clean tungsten (110) surface, reaction Ru(tmm)(CO)3 → C7H5O3Ru* + H* (by C-H scission; Ru(tmm)(CO)3 = tricarbonyl(trimethylenemethane)ruthenium) at a full inhibitor layer of butanethiol (bound by BuSH → C4H9S* + ½ H2; 6.1 per nm²), less one molecule per cell,, 1.48 nm² cell / r2SCAN+rVV10 (remark: the reference layer relaxed to a lower form) / d(C–H) of the reacting pair at the TS 1.35 Å / d(H–W) of the reacting pair at the TS 2.75 Å / d(C–W) of the reacting pair at the TS 2.17 Å